Calculated properties

[r2SCAN on HSE06 geometries] HfSiO₄ (I4₁/amd, tetragonal), F-B pair (FO–BSi), -1 charge state, S = 1/2, symmetry close to Cs (remark: this charge is never the stable one): total boron spin population = 0.40 electrons, total fluorine spin population = 0.00 electrons, total hafnium spin population = 0.12 electrons, total oxygen spin population = 0.33 electrons, total silicon spin population = 0.15 electrons
[DFT-HSE06] monoclinic ZrO₂ (P2₁/c, monoclinic), Tc on the Zr site (TcZr), charge -3, spin 1, about C1 symmetry, nucleus: Tc with 4 O at 1.98 to 2.13 Å and 2 Zr at 2.71 to 2.75 Å, part of the defect and with the most spin (remark: transition-metal guests' couplings missed their lab check; this charge is never the stable one; the ground state is unsure; the orbital term is left out, and may be large): isotropic ⁹⁹Tc hyperfine coupling a = -305 MHz, ⁹⁹Tc dipolar hyperfine constant b (A∥ = a + 2b) = 66.5 MHz
[DFT-r2SCAN] zinc-blende GaP (F-43m), Si on Ga's site next to interstitial H, charge 0, C3v symmetry, atom: the defect's H, with 1 Si as neighbours: ωE (stiffest axis, all other atoms clamped) = 1804 cm-1, ν̃_E (intermediate-stiffness axis, all other atoms fixed) = 951 cm-1, ν̃_E (softest axis, all other atoms fixed) = 951 cm-1
[HSE06//r2SCAN+rVV10] silicon (100) surface, initially bare with p(2×2) buckled dimers, with 10.2 × 10¹⁴ S atoms/cm² adsorbed, reaction S(g) → S(surface), lateral cell area of 1.18 nm² (remark: r2SCAN+rVV10 missed its lab check on metals; a rebuilt layer, which a real surface needn't reach): mean reaction energy between zero coverage and this coverage = -4.45 eV
[DFT-HSE06] near-interfacial V_O defect containing 2 added H atoms, a-ZrO₂ on a-Al₂O₃, 0.1 angstroms inside the Al₂O₃ (amorphous) from interface 1 (remark: one site in one model; shallow levels aren't counted; the passivant doesn't stay bonded at the defect; the defect moves or rebonds away from this site; a nearby site is lower; a lower state of another sort isn't counted; its depth differs with its charge): equilibrium trap charge state with EF at Ev of a-ZrO₂ = 4 e, equilibrium charge state at EF = EC in a-ZrO₂ = 0.00 e
[r2SCAN+rVV10 in VASP] BH₃ precursor or reactant on an unpassivated cubic TaN (100) surface, distorted, molecular adsorbate, areal density 0.65 nm⁻² (remark: this method missed its lab check; may be in another magnetic state; the thin slab distorts; counts from the monomer, though the vapour can be largely dimers; the surface is metastable, as it has a lower form): adsorption energy (negative if bound) = -2.80 eV
[DFT-r2SCAN] NbSi₂ (P6₂22, hexagonal), vacancy-mediated migration of Mo, Nb-site species + V_Nb pair, chemical-potential range cut off by elemental precipitation or spontaneous vacancies, stability against other compounds not imposed (remark: this method missed its lab check; an upper bound; diffusion in real samples may be far faster): activation energy of diffusion with equilibrium vacancies, Nb-rich = 8.95 eV, activation energy of diffusion with equilibrium vacancies, Si-rich = 7.35 eV
[r2SCAN+rVV10] Ru(0001), with a quarter layer of O in hcp hollows (2×2), band of the rock of CH3 bonded to Al and Ru (the lower in wavenumber of 2 such; one mode per cell) at the reacting site after the step AlMe3 → AlMe2* + Me*, lateral cell size 1.0 nm² (remark: such values missed their lab check in r2SCAN+rVV10; the product may have lower forms): harmonic vibrational frequency = 469 cm-1, ω_harm (D in place of H) = 364 cm-1